Simulation summary

Within r²SCAN, orthorhombic Zn2Ni3Ge (space group Cmmm) is found to have an elastic stiffness C44 of 101 GPa, an elastic stiffness C55 of 98.6 GPa and an elastic stiffness C66 of 12.9 GPa.
orthorhombic Hf3ScN (space group Pmn2_1) was studied in r²SCAN, where its elastic stiffness C44 equals 71.9 GPa, its elastic stiffness C55 equals 81.2 GPa and its elastic stiffness C66 equals 37.4 GPa.
monoclinic Ag3MgBa3 (space group C2/m) was studied in r²SCAN, where its elastic stiffness C46 equals 0.3 GPa.
ScNbPd2Sn2 (space group Pmn21) was studied in r²SCAN, where its elastic stiffness C11 equals 206 GPa, its elastic stiffness C12 equals 77.1 GPa, its elastic stiffness C13 equals 96.3 GPa, its elastic stiffness C22 equals 205 GPa, its elastic stiffness C23 equals 94.3 GPa and its elastic stiffness C33 equals 187 GPa.
Within r²SCAN, La8Cu2Zn (space group C2/m) is found to have an elastic stiffness C44 of 22.0 GPa, an elastic stiffness C55 of 9.1 GPa, an elastic stiffness C66 of 22.1 GPa, an elastic stiffness C15 of -0.7 GPa, an elastic stiffness C25 of -4.8 GPa and an elastic stiffness C35 of -2.4 GPa.
orthorhombic WPO5 (space group P2_12_12_1) was studied in r2SCAN+U, where its elastic stiffness C11 equals 97.0 GPa, its elastic stiffness C12 equals 28.6 GPa, its elastic stiffness C13 equals 20.2 GPa, its elastic stiffness C22 equals 271 GPa, its elastic stiffness C23 equals 71.3 GPa and its elastic stiffness C33 equals 85.7 GPa.
rhombohedral CsSbF6 (space group R-3) was studied in r²SCAN, where its elastic stiffness C15 equals -0.8 GPa.
C20H18F4N2NiO6 (space group P-1) was studied in r2SCAN+rVV10, where its elastic stiffness C11 equals 20.8 GPa, its elastic stiffness C12 equals 15.0 GPa, its elastic stiffness C13 equals 19.3 GPa, its elastic stiffness C22 equals 25.6 GPa, its elastic stiffness C23 equals 19.4 GPa and its elastic stiffness C33 equals 30.8 GPa.
Within r²SCAN, hexagonal Zn3Ni2Sc (space group P6/mmm) is found to have an elastic stiffness C11 of 198 GPa, an elastic stiffness C12 of 86.6 GPa, an elastic stiffness C13 of 88.5 GPa, an elastic stiffness C33 of 242 GPa and an elastic stiffness C44 of 55.5 GPa.
triclinic CuSO4·5H2O (space group P-1) was studied in r2SCAN+rVV10, where its elastic stiffness C11 equals 78.5 GPa, its elastic stiffness C12 equals 40.4 GPa, its elastic stiffness C13 equals 29.8 GPa, its elastic stiffness C22 equals 73.6 GPa, its elastic stiffness C23 equals 25.7 GPa and its elastic stiffness C33 equals 41.0 GPa.
Within r²SCAN, hexagonal Al3Co (space group P6_3/mmc) is found to have an elastic stiffness C11 of 263 GPa, an elastic stiffness C12 of 133 GPa, an elastic stiffness C13 of 40.6 GPa, an elastic stiffness C33 of 310 GPa and an elastic stiffness C44 of 73.4 GPa.
rhombohedral TiPdF6 (space group R-3) was studied in r²SCAN, where its elastic stiffness C11 equals 44.7 GPa, its elastic stiffness C12 equals -8.6 GPa, its elastic stiffness C13 equals 20.1 GPa, its elastic stiffness C33 equals 62.1 GPa, its elastic stiffness C44 equals 40.1 GPa and its elastic stiffness C14 equals -20.1 GPa.
Within r²SCAN, monoclinic PdSr2Ge2 (space group C2/m) is found to have an elastic stiffness C11 of 68.5 GPa, an elastic stiffness C12 of 38.9 GPa, an elastic stiffness C13 of 29.8 GPa, an elastic stiffness C22 of 87.7 GPa, an elastic stiffness C23 of 41.9 GPa and an elastic stiffness C33 of 91.5 GPa.
triclinic C30H46 (space group P-1) was studied in r2SCAN+rVV10, where its elastic stiffness C24 equals 2.3 GPa, its elastic stiffness C25 equals -2.0 GPa, its elastic stiffness C26 equals 3.2 GPa, its elastic stiffness C34 equals 3.9 GPa, its elastic stiffness C35 equals -4.6 GPa and its elastic stiffness C36 equals -1.5 GPa.
monoclinic VTa2Te6 (space group C2/m) was studied in r2SCAN+rVV10, where its elastic stiffness C11 equals 40.3 GPa, its elastic stiffness C12 equals 13.0 GPa, its elastic stiffness C13 equals 24.3 GPa, its elastic stiffness C22 equals 86.2 GPa, its elastic stiffness C23 equals 14.5 GPa and its elastic stiffness C33 equals 49.1 GPa.
Within r2SCAN+rVV10, monoclinic C2H10N2O6P2Zn2 (space group P2_1/c) is found to have an elastic stiffness C44 of 13.0 GPa, an elastic stiffness C55 of 27.3 GPa, an elastic stiffness C66 of 17.6 GPa, an elastic stiffness C15 of 11.6 GPa, an elastic stiffness C25 of 7.7 GPa and an elastic stiffness C35 of 20.5 GPa.
rhombohedral MnAg2TeO6 (space group R3) was studied in r2SCAN+U, where its elastic stiffness C15 equals 1.2 GPa.
Within r²SCAN, tetragonal Rh6MnV (space group P4/mmm) is found to have an elastic stiffness C11 of 374 GPa, an elastic stiffness C12 of 185 GPa, an elastic stiffness C13 of 178 GPa, an elastic stiffness C33 of 373 GPa, an elastic stiffness C44 of 171 GPa and an elastic stiffness C66 of 191 GPa.
Within r²SCAN, monoclinic Ga3LaCaS7 (space group P2_1) is found to have an elastic stiffness C11 of 92.8 GPa, an elastic stiffness C12 of 27.9 GPa, an elastic stiffness C13 of 28.4 GPa, an elastic stiffness C22 of 90.1 GPa, an elastic stiffness C23 of 45.9 GPa and an elastic stiffness C33 of 89.1 GPa.
Within r2SCAN+rVV10, monoclinic CdCsAsS3 (space group P2_1/c) is found to have an elastic stiffness C44 of 8.9 GPa, an elastic stiffness C55 of 14.5 GPa, an elastic stiffness C66 of 5.7 GPa, an elastic stiffness C15 of -6.4 GPa, an elastic stiffness C25 of -1.7 GPa and an elastic stiffness C35 of -4.7 GPa.
Within r²SCAN, monoclinic GaSr3Ba (space group C2/m) is found to have an elastic stiffness C46 of -1.5 GPa.
Within r²SCAN, orthorhombic In4CuLa (space group Cmcm) is found to have an elastic stiffness C11 of 104 GPa, an elastic stiffness C12 of 37.7 GPa, an elastic stiffness C13 of 55.9 GPa, an elastic stiffness C22 of 107 GPa, an elastic stiffness C23 of 39.3 GPa and an elastic stiffness C33 of 101 GPa.
orthorhombic Tl5Sm3 (space group Cmcm) was studied in r²SCAN, where its elastic stiffness C44 equals 19.9 GPa, its elastic stiffness C55 equals 25.1 GPa and its elastic stiffness C66 equals 30.5 GPa.
Within r²SCAN, monoclinic Ti4Nd2O11 (space group C2/c) is found to have an elastic stiffness C11 of 175 GPa, an elastic stiffness C12 of 113 GPa, an elastic stiffness C13 of 112 GPa, an elastic stiffness C22 of 302 GPa, an elastic stiffness C23 of 115 GPa and an elastic stiffness C33 of 256 GPa.